Simulation summary

At the rev-vdW-DF2 level, the (11-20) facet of Cu3Al intermetallic (P3m1, no. 156) (5.3-Å-thick slab) (remark: doubtful: it includes the strain energy of another functional's geometry) shows a specific surface energy of 1.51 J/m2.

According to HSE06 hybrid DFT, Ni7Li5 intermetallic (Pmm2, no. 25) has a calculated band gap of 0.00 eV.

According to r2SCAN meta-GGA, Ga4NP2As (Pmm2, no. 25) has a length of lattice vector a of 3.741 Å, a b lattice parameter of 3.741 Å and a c-axis length of 10.44 Å.

At the r2SCAN meta-GGA level, neutral vanadium on the manganese site in Mn2V2O7 (manganese pyrovanadate) (P-1, no. 2) (vs. pure elements, 66 atoms/cell) shows a formation energy E_f of -0.76 eV.